{"compound": "orthorhombic TiVGe₂(100) slab", "space_group": "Imm2, #44", "system": "film thickness 4.8 Å", "method": "DFT (PBEsol)", "mean distance to the nearest neighbour [Å]": 2.487, "distance between the film's outermost nuclei [Å]": 3.178, "shortest distance between two atoms [Å]": 2.299}
{"compound": "V2FePd", "space_group": "P4/mmm", "system": "(110) surface, 5.7 Å film", "method": "DFT (PBE)", "remark": "doubtful", "mean distance to the nearest neighbour [Å]": 2.447, "distance between the film's outermost nuclei [Å]": 3.920, "shortest distance between two atoms [Å]": 2.320}
{"compound": "orthorhombic ZrSSe(110) slab", "space_group": "Imma, #74", "system": "film thickness 8.0 Å", "method": "r2SCAN meta-GGA", "mean distance to the nearest neighbour [Å]": 2.531, "distance between the film's outermost nuclei [Å]": 5.952, "shortest distance between two atoms [Å]": 2.444}
{"compound": "orthorhombic Na₂S(001) slab", "space_group": "Pnma, #62", "system": "film thickness 8.3 Å", "method": "DFT (PBEsol)", "mean distance to the nearest neighbour [Å]": 2.683, "distance between the film's outermost nuclei [Å]": 6.663, "shortest distance between two atoms [Å]": 2.642}
{"compound": "rock-salt CdSe(001) slab", "system": "film thickness 14.2 Å", "method": "DFT (PBEsol)", "mean distance to the nearest neighbour [Å]": 2.764, "distance between the film's outermost nuclei [Å]": 11.41, "shortest distance between two atoms [Å]": 2.713}
{"compound": "monoclinic TaZrS₄", "space_group": "P2/m, #10", "system": "sheet, 2 ML", "method": "PBE+D3(BJ)", "mean distance to the nearest neighbour [Å]": 2.485, "height between the outermost atoms [Å]": 8.819, "mean spacing of the layers [Å]": 5.767}
{"compound": "stishovite (SiO2)", "space_group": "P42/mnm", "system": "(100) surface, 19.0 Å film", "method": "DFT (PBE)", "mean distance to the nearest neighbour [Å]": 1.761, "distance between the film's outermost nuclei [Å]": 18.75, "shortest distance between two atoms [Å]": 1.699}
{"compound": "fluorite-type PtSn2", "space_group": "Fm-3m", "system": "(111) surface, 7.4 Å film", "method": "DFT (PBEsol)", "mean distance to the nearest neighbour [Å]": 2.769, "distance between the film's outermost nuclei [Å]": 5.581, "shortest distance between two atoms [Å]": 2.734}
{"compound": "ZnLa2P2Te", "space_group": "P-6m2", "system": "(11-20) surface, 6.9 Å film", "method": "DFT (PBE)", "mean distance to the nearest neighbour [Å]": 2.582, "distance between the film's outermost nuclei [Å]": 4.532, "shortest distance between two atoms [Å]": 2.205}
{"compound": "cubic Ru(001) slab", "space_group": "Fm3̄m, #225", "system": "film thickness 7.5 Å", "method": "DFT-LDA", "mean distance to the nearest neighbour [Å]": 2.538, "distance between the film's outermost nuclei [Å]": 5.412, "shortest distance between two atoms [Å]": 2.538}
{"compound": "rutile (TiO₂)", "system": "(110)-oriented surface, film thickness 6.6 Å", "method": "DFT (PBE)", "mean distance to the nearest neighbour [Å]": 1.860, "distance between the film's outermost nuclei [Å]": 6.011, "shortest distance between two atoms [Å]": 1.781}
{"compound": "fcc Ir(110) slab", "space_group": "Fm3̄m, #225", "system": "film thickness 5.5 Å", "method": "DFT (PBE)", "mean distance to the nearest neighbour [Å]": 2.573, "distance between the film's outermost nuclei [Å]": 3.751, "shortest distance between two atoms [Å]": 2.573}